Calculated properties

1. alpha-Ti, Pd at a substitutional site: RPBE (remark: the same calculation in PBEsol missed its lab check) V_rel -3.7 Å3, slope of the defect formation energy versus biaxial strain in the (001) plane (tensile positive) 35 meV/%, dE_f/dε (uniaxial stress ∥ [100], tensile ε > 0) 11 meV/%
2. bare W(110) slab, reaction Mo(PhEt)2 → C16H19Mo* + H* (by C-H scission; Mo(PhEt)2 = bis(ethylbenzene)molybdenum) at a full inhibitor layer of pyridine (bound by pyridine → C5H4N* + ½ H2; 4.7 per nm²), slab cell with a surface area of 1.48 nm²: r2SCAN+rVV10 (remark: the inhibitors move aside, over an unknown barrier) transition-state Bader charge of the reacting W atom 0.28 e, transition-state Bader charge of the reacting C atom -0.25 e, transition-state Bader charge of the reacting H atom -0.16 e
3. SiCl2* dissociation into SiCl* and Cl* on Si-terminated C54 TiSi2(111) with 17.6 Si adatoms per nm², lateral cell area: 1.36 nm²: rev-vdW-DF2 (remark: not checked against measurements; the surface itself rearranges; the layer rearranges into a lower form than its reference; an adsorbed state may be short-lived; the layer has a lower arrangement that the search missed; the search may have missed a lower arrangement of the layer) reaction energy E_rxn, non-interacting separate adsorbates 0.05 eV
4. HfCp(NMe2)3 adsorbed on bare Ge(100), with buckled dimers (p(2×2)), molecular adsorption, coverage 0.78 nm⁻²: r2SCAN+rVV10 (remark: partly dissociated, with a bond stretched by over 18%) shortest adsorbate–surface Hf–Ge distance 2.92 angstrom, shortest adsorbate–surface N–Ge distance 2.04 angstrom, largest change in d(Hf–N) from the free to the adsorbed molecule 0.382 angstrom, largest change in d(Hf–C) from the free to the adsorbed molecule -0.075 angstrom, largest change in d(C–N) from the free to the adsorbed molecule 0.041 angstrom
5. conversion of [Fe(H2O)6]²⁺ to dissolved [Fe(C3H2O4)(H2O)4] in water with uptake of one C3H2O4²⁻ and loss of 2 H2O, ligand, in any protonation state: malonate: ωB97M-V/C-PCM//B3LYP-D4 with no outer waters (remark: the same calculation in ωB97M-V/SMD missed its lab check) log K for binding at 25 °C 19.0
6. a-InGaZnO4, O atom (neighbours Ga at 1.95 Å (which has 5 O), In at 2.04 Å (6 O), In at 2.13 Å (6 O)), pristine structure from quench run 8, 1 eV line broadening, absolute energy scale set by the measured peak of ZnO: r2SCAN with a full core hole (remark: such values missed their lab check; a learned potential made the glass) onset energy of the oxygen K-edge NEXAFS spectrum at the 0.25 Mb level 531.75 eV, O K-edge XAS centroid (528–548 eV) 538.64 eV, photon energy of the 1st of 2 absorption maxima at the oxygen K edge 533.9 eV, absorption peak position E_peak at the O K edge (peak 2 of 2) 538.2 eV
7. electron-induced ion-pair dissociation of gaseous Co(SiH3)(CO)4 into CO⁺ and Co(SiH3)(CO)3⁻: PBE0-D3(BJ)//ωB97X-D3(BJ) (remark: not checked against measurements; the double hybrid and the other functionals disagree) thermochemical reaction threshold ΔE(0 K) 13.34 eV
8. MoP (space group P-6m2), free-standing (11-20) nanofilm (thickness 0.49 nm), 3 ML, T = 300 K, I ∥ [1-100]: RPBE on rescaled r2SCAN geometries (remark: not checked against measurements) ballistic conductance per unit width 2.27 G₀/nm, Sharvin conductance per unit cross section G_Sh/A 0.360 ×10¹⁵ S/m², ballistic conductance per area normalized to the bulk value 0.602, conductivity relative to bulk at the same constant relaxation time 0.348
9. CpH/Ru(10-11): detailed balance with unit sticking on rev-vdW-DF2 (remark: this method missed its lab check on binding energies; some starts fell apart, so it may be short-lived) log10 of the rate constant for desorption in s⁻¹ at 200 °C -11.1, log10 of the rate constant for desorption in s⁻¹ at 300 °C -6.0, log10 of the rate constant for desorption in s⁻¹ at 400 °C -2.4
10. the aqueous cleavage of the Si-N bond of Si(NH2)2F-NHSiH3 (a cluster model of silicon nitride) by water (helped by H2PO4⁻), 3 further explicit waters, etchant at 1 mol/L, associative path: ωB97M-V/C-PCM//B3LYP-D4 (remark: this method missed its lab check; in ωB97M-V/SMD it lies below a neighboring minimum, so is no barrier from that side) relative Gibbs energy of TS2 (hydrogen transfer, 25 °C, separated reactants as zero) 27.9 kJ/mol, Gibbs free energy change at 25 °C from the isolated reactants to the third transition state (transfer of hydrogen) 13.6 kJ/mol, Gibbs energy of the sixth transition state relative to the separated reactants (H transfer, 25 °C) -9.8 kJ/mol
11. gas-phase reaction HfCl4(NMe3) → HfCl4 + NMe3: r2SCAN-D4//PBE0-D3(BJ) (remark: not checked against measurements) DH_298 (bond dissociation enthalpy) 91.3 kJ/mol
12. elementary step CH3C(CH)NCH* + * → CH2C(CH)NCH* + H* on CoSi2(111) with Si termination: harmonic transition-state theory on rev-vdW-DF2 (remark: this method missed its lab check on barriers) log10 of the forward rate constant in s⁻¹ at 200 °C 3.5, log10 of the forward rate constant in s⁻¹ at 300 °C 5.1, log10 of the forward rate constant in s⁻¹ at 400 °C 6.2, log10(k_rev/s⁻¹) at 300 °C, per site at unit coverages 8.7
13. gas-phase electron-impact dissociative ionization TiCl2(NH3) + e⁻ → Cl⁺ + TiCl(NH3) + 2e⁻: CCSD(T)//ωB97X-D3(BJ) (remark: not checked against measurements; a ground state's spin is unsure) thermochemical reaction threshold ΔE(0 K) 18.25 eV
14. In-Ga-Zn oxide (amorphous, 1:3:6 metal atomic ratio), Zn atom (bonded to 4 O; 3.67 Å from the defect) at an O vacancy holding two H (charge +2; as one H on metal and a hydroxyl; the missing O was bonded to 1 Ga and 3 Zn; nearest metals Ga at 1.8 Å, Zn at 2.1 Å, Zn at 2.3 Å, Zn at 2.8 Å and Zn at 3.3 Å): DFT-r2SCAN (remark: such values missed their lab check; a learned potential made the glass; the structure isn't a minimum in HSE06) ⁶⁷Zn quadrupole coupling C_Q (eQV_zz/h) 17.0 MHz, quadrupole asymmetry parameter η 0.81
15. P on S's site in free-standing monolayer 1T-SnS2: DFT-HSE06 (remark: a lower bound, as the guest's own compounds aren't counted; not checked against measurements) ΔH_f of the neutral defect, Sn-rich, P referenced to black P 1.67 eV, ΔH_f of the neutral defect, S-rich, P referenced to black P 2.35 eV
16. SiHCl2_ads → SiHCl_ads + Cl_ads step on the Ru/Si-terminated surface of CsCl-type RuSi(110): rev-vdW-DF2 (remark: this method missed its lab check) transition-state energy relative to the adsorbed reactant 0.73 eV